Calculated properties

## the gas-phase protolysis Al(C2H5)3 + CH3CH2OH → Al(CH3CH2O)(C2H5)2 + C2H6
PBE0-D3(BJ)//ωB97X-D3(BJ) results
enthalpy change from reactants to products at 298 K: -148.0 kJ/mol

## Ta(CH₃)₃Cl₂ + SiH₃N(CH₃)₂ → Ta(N(CH₃)₂)(CH₃)₂Cl₂ + SiH₃CH₃ (ligand exchange, gas phase)
PW6B95-D3(BJ)//ωB97X-D3(BJ) results
remark: not checked against measurements
enthalpy change from reactants to products at 298 K: -78.4 kJ/mol

## gas-phase ligand exchange between SiH(CH₃)₂(N(CH₃)₂) and SiH₄ to give SiH₂(CH₃)(N(CH₃)₂) and SiH₃CH₃
PBE0-D3(BJ)//ωB97X-D3(BJ) results
remark: not checked against measurements
enthalpy change from reactants to products at 298 K: 5.9 kJ/mol

## gas-phase addition reaction Rh[MeC(NMe)2](CO)₂ + HI → RhH[MeC(NMe)2]I(CO)₂, Me-amd: N,N'-dimethylacetamidinate
r²SCAN-D4//ωB97X-D3(BJ) results
remark: the same calculation in ωB97M-V missed its lab check on transition metals' reaction enthalpies; the path may end in a higher isomer of the product
enthalpy change from reactants to products at 298 K: -67.1 kJ/mol

## gas-phase formation of Ru(NH₂NH)Cl₃ and HCl from RuCl₄ and N₂H₄ by protonolysis
ωB97M-V//ωB97X-D3(BJ) results
remark: this method missed its lab check on transition metals' reaction enthalpies; a ground state's spin is unsure
enthalpy change from reactants to products at 298 K: -63.8 kJ/mol
Gibbs free energy of reaction at 100 °C and 1 bar: -61.1 kJ/mol
Gibbs free energy of reaction at 200 °C and 1 bar: -61.1 kJ/mol
Gibbs free energy of reaction at 300 °C and 1 bar: -61.4 kJ/mol
Gibbs free energy of reaction at 400 °C and 1 bar: -62.0 kJ/mol

## Zn(CH₃CH)(C₂H₅) + OH abstraction channel of the gas-phase O + Zn(C₂H₅)₂ reaction
PBE0-D3(BJ)//ωB97X-D3(BJ) results
enthalpy change from reactants to products at 298 K: -39.4 kJ/mol

## Ta(CH₃)₃Cl₂ + OH → Ta(CH₂)(CH₃)₂Cl₂ + H₂O (abstraction, gas phase)
ωB97M-V//ωB97X-D3(BJ) results
remark: this method missed its lab check on transition metals' reaction enthalpies
enthalpy change from reactants to products at 298 K: -82.8 kJ/mol
Gibbs free energy of reaction at 100 °C and 1 bar: -91.0 kJ/mol
Gibbs free energy of reaction at 200 °C and 1 bar: -93.4 kJ/mol
Gibbs free energy of reaction at 300 °C and 1 bar: -95.7 kJ/mol
Gibbs free energy of reaction at 400 °C and 1 bar: -98.1 kJ/mol

## gas-phase reaction HfCpCl3 + Si(OH)(NH2)3 → Hf(OSi(NH2)3)CpCl2 + HCl, second reactant: a molecular model of a silanol on nitride; surface modeled: silicon nitride
PBE0-D3(BJ)//ωB97X-D3(BJ) results
remark: not checked against measurements; the new group bends back onto the metal, which a surface may not allow
enthalpy change from reactants to products at 298 K: -15.1 kJ/mol

## bimolecular oxidative-addition reaction between NiCl₂(g) and CH₃OH(g) producing NiH(CH₃O)Cl₂(g)
PW6B95-D3(BJ)//ωB97X-D3(BJ) results
remark: the same calculation in ωB97M-V missed its lab check on transition metals' reaction enthalpies; a species has a lower, rearranged form; a species is a high-lying triplet, not what would really form
enthalpy change from reactants to products at 298 K: 218.7 kJ/mol

## gas-phase formation of Ti(CH₃O)₂I₂ and HI from Ti(CH₃O)I₃ and CH₃OH by protonolysis
r²SCAN-D4//ωB97X-D3(BJ) results
remark: the same calculation in ωB97M-V missed its lab check on transition metals' reaction enthalpies
enthalpy change from reactants to products at 298 K: -13.0 kJ/mol

## gas-phase oxidative addition NbCp(CO)3 + HI → NbHCpI(CO)3
r²SCAN-D4//ωB97X-D3(BJ) results
remark: the same calculation in ωB97M-V missed its lab check on transition metals' reaction enthalpies
enthalpy change from reactants to products at 298 K: -177.0 kJ/mol

## Sc(C₂H₅)₂Br + Zn(C₂H₅)₂ → Sc(C₂H₅)₃ + Zn(C₂H₅)Br (gas-phase ligand exchange)
CCSD(T)//ωB97X-D3(BJ) results
remark: not checked against measurements
enthalpy change from reactants to products at 298 K: 72.9 kJ/mol

## the gas-phase protolysis RuF5 + CH3CH(CH3)OH → Ru(CH3CH(CH3)O)F4 + HF
r²SCAN-D4//ωB97X-D3(BJ) results
remark: the same calculation in ωB97M-V missed its lab check on transition metals' reaction enthalpies
enthalpy change from reactants to products at 298 K: -74.6 kJ/mol

## NbHCl₄ + BH₃ → NbH₂Cl₃ + BH₂Cl (gas-phase ligand exchange)
PBE0-D3(BJ)//ωB97X-D3(BJ) results
remark: not checked against measurements
enthalpy change from reactants to products at 298 K: 30.5 kJ/mol

## the gas-phase insertion InCl3 + SiHCl → In(SiHCl2)Cl2
ωB97M-V//ωB97X-D3(BJ) results
enthalpy change from reactants to products at 298 K: -206.5 kJ/mol
Gibbs free energy of reaction at 100 °C and 1 bar: -148.1 kJ/mol
Gibbs free energy of reaction at 200 °C and 1 bar: -131.6 kJ/mol
Gibbs free energy of reaction at 300 °C and 1 bar: -115.2 kJ/mol
Gibbs free energy of reaction at 400 °C and 1 bar: -98.7 kJ/mol

## gas-phase insertion Ti(CH3)2Cp2 + SiF2 → Ti(SiF2CH3)(CH3)Cp2
r²SCAN-D4//ωB97X-D3(BJ) results
remark: the same calculation in ωB97M-V missed its lab check on transition metals' reaction enthalpies
enthalpy change from reactants to products at 298 K: -230.2 kJ/mol

## gas-phase formation of In(OH)₃ and CH₄ from In(CH₃)(OH)₂ and H₂O by protonolysis
PW6B95-D3(BJ)//ωB97X-D3(BJ) results
enthalpy change from reactants to products at 298 K: -31.7 kJ/mol

## PtHF₅ + SiH₄ → PtH₂F₄ + SiH₃F (gas-phase ligand exchange)
ωB97M-V//ωB97X-D3(BJ) results
remark: not checked against measurements; a species has a lower, rearranged form; strong spin-orbit coupling is left out
enthalpy change from reactants to products at 298 K: -615.1 kJ/mol
Gibbs free energy of reaction at 100 °C and 1 bar: -620.4 kJ/mol
Gibbs free energy of reaction at 200 °C and 1 bar: -621.8 kJ/mol
Gibbs free energy of reaction at 300 °C and 1 bar: -623.0 kJ/mol
Gibbs free energy of reaction at 400 °C and 1 bar: -624.2 kJ/mol

## bimolecular oxidative-addition reaction between IrH(CO)₃(g) and CH₃CH₂I(g) producing IrH(C₂H₅)I(CO)₃(g)
ωB97M-V//ωB97X-D3(BJ) results
remark: this method missed its lab check on transition metals' reaction enthalpies
enthalpy change from reactants to products at 298 K: -118.9 kJ/mol
Gibbs free energy of reaction at 100 °C and 1 bar: -49.4 kJ/mol
Gibbs free energy of reaction at 200 °C and 1 bar: -29.8 kJ/mol
Gibbs free energy of reaction at 300 °C and 1 bar: -10.2 kJ/mol
Gibbs free energy of reaction at 400 °C and 1 bar: 9.4 kJ/mol

## the gas-phase oxidative addition Ru(Me-amd)2(CO) + SiH2Cl2 → Ru(Me-amd)2(SiH2Cl)Cl(CO), Me-amd: N,N'-dimethylacetamidinate
PW6B95-D3(BJ)//ωB97X-D3(BJ) results
remark: the same calculation in ωB97M-V missed its lab check on transition metals' reaction enthalpies; a species has a lower, rearranged form; the bond is only partly broken in the product
enthalpy change from reactants to products at 298 K: -44.5 kJ/mol

## gas-phase formation of GeCl₃OC(CH₃)(O) and HCl from GeCl₄ and CH₃C(O)OH by protonolysis
r²SCAN-D4//ωB97X-D3(BJ) results
enthalpy change from reactants to products at 298 K: 28.2 kJ/mol

## the gas-phase protolysis Cu(hfac)(vtms) + CH3OH → Cu(CH3O)(vtms) + Hhfac, Hhfac: hexafluoroacetylacetone (enol), hfac: hexafluoroacetylacetonate, vtms: vinyltrimethylsilane, SiC5H12
r²SCAN-D4//ωB97X-D3(BJ) results
remark: the same calculation in ωB97M-V missed its lab check on transition metals' reaction enthalpies
enthalpy change from reactants to products at 298 K: 138.6 kJ/mol

## gas-phase addition Mo((CH3)3CN)2Cl2 + SiH4 → Mo((CH3)3CNH)((CH3)3CN)(SiH3)Cl2
ωB97M-V//ωB97X-D3(BJ) results
remark: not checked against measurements
enthalpy change from reactants to products at 298 K: -17.4 kJ/mol
Gibbs free energy of reaction at 100 °C and 1 bar: 39.5 kJ/mol
Gibbs free energy of reaction at 200 °C and 1 bar: 54.5 kJ/mol
Gibbs free energy of reaction at 300 °C and 1 bar: 69.3 kJ/mol
Gibbs free energy of reaction at 400 °C and 1 bar: 83.8 kJ/mol

## the gas-phase protolysis Ti(CH3)2Cp2 + N2H4 → Ti(NH2NH)(CH3)Cp2 + CH4
PW6B95-D3(BJ)//ωB97X-D3(BJ) results
remark: the same calculation in ωB97M-V missed its lab check on transition metals' reaction enthalpies
enthalpy change from reactants to products at 298 K: -110.5 kJ/mol